Relaxed structures from a DFT study of Al(N(CH3)2) adsorbed on Al/Cu-terminated θ-CuAl2(101)

They can include metastable forms and reference structures, such as a clean host or a free molecule. Learned potentials proposed many of the starting structures, and made any amorphous part.

A slab (Al49C2Cu24H6N), relaxed in rev-vdW-DF2 with the first 30 atoms held:
82
Lattice="12.0884 0 0 -3.0221 11.6434 0 0 0 25" pbc="T T F"
Al 3.979 2.763 6
Al 10.023 2.763 6
Al 0.957 6.644 6
Al 7.001 6.644 6
Al -2.065 10.525 6
Al 3.979 10.525 6
Cu 0 1.254 6.348
Cu 6.044 1.254 6.348
Cu 3.022 5.135 6.348
Cu 9.066 5.135 6.348
Cu 0 9.016 6.348
Cu 6.044 9.016 6.348
Al 0.957 3.626 6.696
Al 7.001 3.626 6.696
Al 3.979 7.507 6.696
Al 10.023 7.507 6.696
Al 0.957 11.388 6.696
Al 7.001 11.388 6.696
Al 2.065 1.235 7.896
Al 8.11 1.235 7.896
Al -0.957 5.116 7.896
Al 5.088 5.116 7.896
Al 2.065 8.997 7.896
Al 8.11 8.997 7.896
Cu 3.022 3.607 8.244
Cu 9.066 3.607 8.244
Cu 0 7.488 8.244
Cu 6.044 7.488 8.244
Cu 3.022 11.369 8.244
Cu 9.066 11.369 8.244
Al 5.065 2.08 8.578
Al 11.13 2.096 8.588
Al 2.057 5.96 8.61
Al 8.081 5.959 8.589
Al -0.971 9.846 8.598
Al 5.066 9.837 8.588
Al 7.015 3.554 9.727
Al 6.993 11.338 9.735
Al 0.972 3.572 9.763
Al 3.991 7.453 9.773
Al 10.04 7.454 9.774
Al 0.98 11.335 9.759
Cu 9.069 2.051 10.133
Cu 3.012 9.808 10.144
Cu 3.015 2.045 10.15
Cu -0.005 5.926 10.154
Cu 6.012 5.952 10.194
Cu 9.061 9.808 10.158
Al 7.052 8.307 10.353
Al 0.979 0.513 10.495
Al 7.011 0.511 10.496
Al 3.965 4.389 10.521
Al 10.073 4.358 10.513
Al 0.969 8.252 10.499
Al 5.046 1.982 11.644
Al 8.11 5.879 11.557
Al -0.982 9.762 11.641
Al 5.046 9.804 11.648
Al 11.099 1.999 11.67
Al 2.033 5.889 11.702
Cu 3.048 0.423 12.035
Cu 9.08 0.46 12.02
Cu 6.065 4.278 11.963
Cu 3.036 8.188 11.999
Cu 0.036 4.305 12.055
Cu 9.089 8.213 12.112
Al 1.701 2.54 12.345
Al 7.703 2.518 12.325
Al 1.667 10.271 12.346
Al 7.947 10.595 12.312
Al -1.308 6.415 12.352
Al 4.689 6.393 12.451
Al 6.862 8.262 13.037
N 5.701 7.104 14.099
H 7.062 5.465 14.242
H 4.235 8.616 14.461
C 6.437 6.088 14.898
C 4.821 7.874 15.022
H 5.724 5.426 15.416
H 4.119 7.192 15.529
H 7.08 6.574 15.651
H 5.42 8.395 15.788

A slab (Al49C2Cu24H6N), relaxed in rev-vdW-DF2 with the first 30 atoms held:
82
Lattice="12.0884 0 0 -3.0221 11.6434 0 0 0 25" pbc="T T F"
Al 3.979 2.763 6
Al 10.023 2.763 6
Al 0.957 6.644 6
Al 7.001 6.644 6
Al -2.065 10.525 6
Al 3.979 10.525 6
Cu 0 1.254 6.348
Cu 6.044 1.254 6.348
Cu 3.022 5.135 6.348
Cu 9.066 5.135 6.348
Cu 0 9.016 6.348
Cu 6.044 9.016 6.348
Al 0.957 3.626 6.696
Al 7.001 3.626 6.696
Al 3.979 7.507 6.696
Al 10.023 7.507 6.696
Al 0.957 11.388 6.696
Al 7.001 11.388 6.696
Al 2.065 1.235 7.896
Al 8.11 1.235 7.896
Al -0.957 5.116 7.896
Al 5.088 5.116 7.896
Al 2.065 8.997 7.896
Al 8.11 8.997 7.896
Cu 3.022 3.607 8.244
Cu 9.066 3.607 8.244
Cu 0 7.488 8.244
Cu 6.044 7.488 8.244
Cu 3.022 11.369 8.244
Cu 9.066 11.369 8.244
Al 5.071 2.085 8.59
Al 11.108 2.074 8.59
Al 2.06 5.96 8.585
Al 8.1 5.966 8.62
Al -0.975 9.847 8.589
Al 5.059 9.835 8.602
Al 0.969 3.556 9.738
Al 0.959 11.331 9.742
Al 7.008 3.57 9.765
Al 3.981 7.452 9.778
Al 10.039 7.468 9.762
Al 7.011 11.326 9.761
Cu -0.008 5.914 10.118
Cu 3.01 2.043 10.151
Cu 9.048 2.044 10.151
Cu 6.031 5.931 10.153
Cu 2.991 9.79 10.16
Cu 9.053 9.812 10.158
Al 0.966 8.269 10.423
Al 0.964 0.497 10.502
Al 7.003 0.488 10.51
Al 4 4.377 10.51
Al 10.037 4.386 10.525
Al 6.981 8.273 10.5
Al 5.047 2 11.647
Al 11.078 1.98 11.648
Al 2.022 5.856 11.634
Al 8.079 5.902 11.674
Al -1.01 9.741 11.707
Al 5.012 9.74 11.669
Cu 3.032 0.425 12.027
Cu 9.068 0.415 12.034
Cu 0.023 4.293 12.001
Cu 6.075 4.318 12.044
Cu 9.031 8.2 12.023
Cu 2.967 8.175 12.112
Al 1.653 2.51 12.339
Al 7.711 2.521 12.34
Al 4.716 6.434 12.343
Al -1.25 6.547 12.289
Al 1.698 10.342 12.318
Al 7.679 10.274 12.366
Al 0.82 7.929 13.425
N 0.813 7.973 15.227
H 2.797 8.682 15.343
H -1.166 7.274 15.435
C 1.964 8.395 16.004
C -0.312 7.587 16.056
H 1.721 9.265 16.645
H -0.052 6.745 16.727
H 2.323 7.584 16.668
H -0.648 8.427 16.695

A slab (Al49C2Cu24H6N), relaxed in rev-vdW-DF2 with the first 30 atoms held:
82
Lattice="12.0884 0 0 -3.0221 11.6434 0 0 0 25" pbc="T T F"
Al 3.979 2.763 6
Al 10.023 2.763 6
Al 0.957 6.644 6
Al 7.001 6.644 6
Al -2.065 10.525 6
Al 3.979 10.525 6
Cu 0 1.254 6.348
Cu 6.044 1.254 6.348
Cu 3.022 5.135 6.348
Cu 9.066 5.135 6.348
Cu 0 9.016 6.348
Cu 6.044 9.016 6.348
Al 0.957 3.626 6.696
Al 7.001 3.626 6.696
Al 3.979 7.507 6.696
Al 10.023 7.507 6.696
Al 0.957 11.388 6.696
Al 7.001 11.388 6.696
Al 2.065 1.235 7.896
Al 8.11 1.235 7.896
Al -0.957 5.116 7.896
Al 5.088 5.116 7.896
Al 2.065 8.997 7.896
Al 8.11 8.997 7.896
Cu 3.022 3.607 8.244
Cu 9.066 3.607 8.244
Cu 0 7.488 8.244
Cu 6.044 7.488 8.244
Cu 3.022 11.369 8.244
Cu 9.066 11.369 8.244
Al 5.055 2.07 8.585
Al 11.126 2.092 8.591
Al 2.059 5.957 8.616
Al 8.085 5.953 8.576
Al -0.99 9.839 8.602
Al 5.069 9.834 8.595
Al 7.001 3.567 9.73
Al 10.041 7.437 9.732
Al 6.989 11.356 9.718
Al 0.979 3.565 9.767
Al 3.993 7.45 9.778
Al 0.96 11.329 9.763
Cu 3.008 2.044 10.148
Cu 9.051 2.058 10.129
Cu 0.001 5.91 10.14
Cu 2.996 9.81 10.148
Cu 6.033 5.928 10.153
Cu 9.022 9.831 10.212
Al 7.035 8.275 10.418
Al 0.96 0.515 10.504
Al 6.971 0.543 10.483
Al 3.98 4.385 10.525
Al 10.058 4.352 10.514
Al 0.95 8.256 10.493
Al -1.006 9.75 11.633
Al 5.041 9.793 11.589
Al 5.014 1.993 11.674
Al 11.069 1.962 11.695
Al 8.065 5.811 11.67
Al 2.027 5.897 11.688
Cu 3.028 0.417 12.041
Cu 9.034 0.461 11.98
Cu 0.033 4.288 12.042
Cu 6.043 4.287 12.005
Cu 9.079 8.109 11.976
Cu 3.002 8.203 12.022
Al 7.701 2.537 12.334
Al -1.292 6.405 12.319
Al 1.668 2.504 12.352
Al 4.749 6.492 12.361
Al 1.638 10.271 12.363
Al 7.724 10.463 12.415
Al 6.835 7.946 13.209
N 7.366 9.578 14.219
H 5.376 10.318 14.44
H 9.383 8.941 14.501
C 6.297 10.212 15.03
C 8.579 9.435 15.066
H 8.937 10.426 15.394
H 6.605 11.217 15.363
H 6.082 9.596 15.919
H 8.358 8.831 15.962

A slab (Al49C2Cu24H6N), relaxed in rev-vdW-DF2 with the first 30 atoms held:
82
Lattice="12.0884 0 0 -3.0221 11.6434 0 0 0 25" pbc="T T F"
Al 3.979 2.763 6
Al 10.023 2.763 6
Al 0.957 6.644 6
Al 7.001 6.644 6
Al -2.065 10.525 6
Al 3.979 10.525 6
Cu 0 1.254 6.348
Cu 6.044 1.254 6.348
Cu 3.022 5.135 6.348
Cu 9.066 5.135 6.348
Cu 0 9.016 6.348
Cu 6.044 9.016 6.348
Al 0.957 3.626 6.696
Al 7.001 3.626 6.696
Al 3.979 7.507 6.696
Al 10.023 7.507 6.696
Al 0.957 11.388 6.696
Al 7.001 11.388 6.696
Al 2.065 1.235 7.896
Al 8.11 1.235 7.896
Al -0.957 5.116 7.896
Al 5.088 5.116 7.896
Al 2.065 8.997 7.896
Al 8.11 8.997 7.896
Cu 3.022 3.607 8.244
Cu 9.066 3.607 8.244
Cu 0 7.488 8.244
Cu 6.044 7.488 8.244
Cu 3.022 11.369 8.244
Cu 9.066 11.369 8.244
Al 5.069 2.072 8.594
Al 11.098 2.076 8.603
Al 2.032 5.951 8.585
Al 8.104 5.973 8.59
Al -0.964 9.838 8.616
Al 5.063 9.834 8.577
Al 6.991 3.593 9.72
Al 3.98 7.447 9.729
Al 7.017 11.319 9.735
Al 0.959 3.567 9.763
Al 10.044 7.446 9.767
Al 0.97 11.331 9.776
Cu 2.994 2.048 10.147
Cu -0.015 5.925 10.149
Cu 6.029 5.938 10.129
Cu 9.065 9.791 10.14
Cu 9.021 2.068 10.213
Cu 3.01 9.808 10.152
Al 7.035 0.511 10.417
Al 0.945 0.495 10.494
Al 3.95 4.423 10.483
Al 10.026 4.395 10.504
Al 7.036 8.233 10.514
Al 0.958 8.263 10.525
Al 5.039 2.03 11.581
Al 11.078 1.987 11.639
Al 8.047 5.843 11.694
Al 1.992 5.872 11.674
Al 5.044 9.69 11.666
Al -0.999 9.778 11.687
Cu 9.074 0.35 11.982
Cu 3 0.44 12.02
Cu 0.004 4.298 12.041
Cu 6.015 4.34 11.981
Cu 3.022 8.164 12.003
Cu 9.098 8.17 12.043
Al 4.68 6.415 12.334
Al 7.772 10.288 12.319
Al 1.636 2.509 12.362
Al 7.71 2.683 12.428
Al -1.355 6.385 12.353
Al 1.713 10.361 12.357
Al 6.82 0.163 13.201
N 7.324 1.788 14.228
H 5.324 2.508 14.42
H 9.341 1.166 14.535
C 6.237 2.41 15.024
C 8.524 1.646 15.093
H 8.866 2.637 15.438
H 6.53 3.418 15.363
H 6.014 1.79 15.908
H 8.293 1.03 15.978
